DFT results

DFT-LDA predicts that ZrSn7O16 [P1] (remark: doubtful: it includes the strain energy of another functional's geometry) has an energy of mixing ΔE$_{mix}$ (reference states: ZrO$_{2}$ and SnO$_{2}$, both in space group Pbca) of 6.862 meV/atom.